Ru$_{3}$B$_{2}$ (P-62m) / r2SCAN meta-GGA / formation energy per atom -0.24 eV atom⁻¹
Ti$_{4}$KO$_{3}$N$_{2}$ (P-6m2) / r2SCAN+rVV10 / formation energy per atom -2.45 eV atom⁻¹
Ti$_{4}$Sc$_{5}$N$_{7}$ (C2/m) / r2SCAN meta-GGA / formation energy per atom -1.87 eV atom⁻¹
Cr$_{4}$Fe$_{2}$O$_{15}$ (P1) / r2SCAN+U+rVV10 / formation energy per atom -1.55 eV atom⁻¹
CdK$_{2}$Te (Fm-3m) / r2SCAN+rVV10 / formation energy per atom -0.72 eV atom⁻¹
V$_{2}$Er$_{2}$O$_{7}$ (Fd-3m) / HSE06 hybrid DFT / formation energy per atom -3.19 eV atom⁻¹
Ti2MoReRh2C3 (R3m) / r2SCAN meta-GGA / formation energy per atom -0.46 eV atom⁻¹
Ba2FeWO8 (I-4) / r2SCAN meta-GGA / formation energy per atom -2.35 eV atom⁻¹
VCa$_{3}$As$_{3}$ (Pnma) / r2SCAN+rVV10 / formation energy per atom -1.16 eV atom⁻¹
Ta$_{8}$AsS (C2/m) / r2SCAN meta-GGA / formation energy per atom -0.31 eV atom⁻¹
TlRh$_{2}$As$_{2}$ (Amm2) / r2SCAN meta-GGA / formation energy per atom -0.40 eV atom⁻¹
MgPtO$_{4}$H$_{2}$ (C2/c) / r2SCAN meta-GGA / formation energy per atom -1.45 eV atom⁻¹